Simulation summary

Q: What does HISS give for Cu2GeS2Se (space group Imm2) (-1% biaxial strain in the (001) plane)?
A: The volume is 19.3 Å³ per atom.

Q: What does MACE-MPA-0 (machine-learned potential) give for Y3TaSe7 (space group Cmcm)?
A: The Voigt–Reuss–Hill shear modulus is 13.71 GPa, the Hill-averaged Young's modulus is 37.82 GPa, the polycrystalline Poisson's ratio ν (Hill average) is 0.380, the polycrystalline longitudinal elastic wave velocity vl is 3.515 km s⁻¹, the vt (polycrystal) is 1.548 km s⁻¹ and the Debye temperature derived from elastic moduli is 174.7 K.

Task: estimate the r2SCAN meta-GGA result for HfTiLi (space group P4/nmm).
Answer: volume 20.0 Å³ per atom

Task: estimate the HSE06 hybrid DFT result for lanthanum nitride (space group P63/mmc) (keeping the YN lattice).
Answer: near-Fermi-level density of states (DOS, window half-width ≈ 0.2 eV) 0.070 states/eV per atom